Computed values

Calculations on B2 C1 Dy1 Ni2 (I4/mmm) with DFT-r2SCAN yield a TCR at 300 K of 0.41 % per K, an electrical resistivity at 77 K of 4.0 μΩ-cm, an electrical resistivity ρ at 300 K of a 8 nm wire oriented along the most favourable of the three axes of 39 μΩ-cm, a current-weighted carrier mean free path ℓ (300 K) of 3.7 nm, a Drude relaxation time at 300 K of 6.6 fs and a carrier thermal conductivity at 300 K according to the Wiedemann–Franz law of 23 W/(m K).
With r2SCAN + spin-orbit coupling, we obtain for As1 Cd2 Sb3 Sn2 (C2) (remark: The undoped crystal's own electrons and holes change the coefficient by 10 μV/K or more up to 10¹⁹ per cm³ at 300 K, up to 10¹⁹ at 600 K and up to 10²⁰ at 900 K, and the second set's often at heavier doping and lower temperature too. Those values, of which some even have their sign reversed, hang on the gap, and on giving electrons and holes the same relaxation time. r2SCAN usually makes a gap too narrow. HSE06 gives these bands a gap of 0.04 eV) a zero-doping Seebeck coefficient at 300 K in the third most conductive principal direction of -78 μV K⁻¹, a zero-doping Seebeck coefficient at 600 K in the third most conductive principal direction of -81 μV K⁻¹ and a zero-doping Seebeck coefficient at 900 K in the third most conductive principal direction of -96 μV K⁻¹.